Within r2SCAN+rVV10, a 180° domain wall on the (010) plane of Pca2_1 ZrO2 (with the tetragonal pattern reversed and the polar layers shifted by half a cell, strained across the polar axis by 0% along a and +1.5% along b) (remark: not checked against measurements) is found to have a cross-wall polarization change (O staying in its cation tetrahedron) of 102.3 μC/cm² and a lattice expansion perpendicular to the wall plane of 2 pm. Within DFT-PBEsol, the 180° domain wall on (010) in polar orthorhombic (Pca21) HfO2 (with the tetragonal pattern reversed and the polar layers in register, which is locally Pbca, strained across the polar axis by 0% along a and -3% along b) (remark: not checked against measurements) is found to have a polarization change across the domain wall, with oxygen crossing the cation plane of 132.7 μC/cm². a 180° domain wall on the (100) plane of Pca2_1 Hf0.5Zr0.5O2 (with the tetragonal pattern kept and the polar layers in register, cations ordered in planes that alternate along c) was studied in r2SCAN+rVV10 (remark: not checked against measurements), where its polarization change across the domain wall, with oxygen crossing the cation plane equals 134.4 μC/cm² and its lattice expansion perpendicular to the wall plane equals 2 pm.